Simulation summary

1. amorphous In-Ga-Zn oxide (In:Ga:Zn = 1:1:2), O atom (bonded to 3 In and 1 Zn; 2.63 Å from the defect) at an O vacancy holding two H (charge 0; as two H on metals; the missing O was bonded to 1 In, 1 Ga and 2 Zn; nearest metals In at 2.1 Å, Zn at 2.1 Å, Zn at 2.1 Å, Ga at 2.5 Å and Zn at 3.4 Å): LAK on r2SCAN geometries (remark: such values missed their lab check; a learned potential made the glass) quadrupole coupling C_Q of ¹⁷O 1.45 MHz
2. a-In-Zn-O (cation ratio In:Zn = 2:1), O atom (bonded to 3 In and 1 Zn at 2.05 to 2.34 Å), defect-free, quenched sample 8: r2SCAN with semicore states (remark: such values missed their lab check; a learned potential made the glass) quadrupole coupling C_Q of ¹⁷O -3.50 MHz
3. amorphous In-Ga-Zn oxide (In:Ga:Zn = 3:1:1), O atom (bonded to 3 In and 1 Zn; 3.74 Å from the defect) at an O vacancy (charge +2; the missing O was bonded to 3 In; nearest metals In at 2.4 Å, In at 2.5 Å, In at 3.0 Å, Zn at 3.1 Å and In at 3.2 Å): LAK on r2SCAN geometries (remark: such values missed their lab check; a learned potential made the glass) quadrupole coupling C_Q of ¹⁷O 2.24 MHz
4. amorphous In-Ga-Zn oxide (In:Ga:Zn = 2:3:1), O atom (bonded to 2 In and 1 Ga at 1.84 to 2.16 Å), defect-free, quenched sample 8: LAK on r2SCAN geometries (remark: such values missed their lab check; a learned potential made the glass) quadrupole coupling C_Q of ¹⁷O 4.15 MHz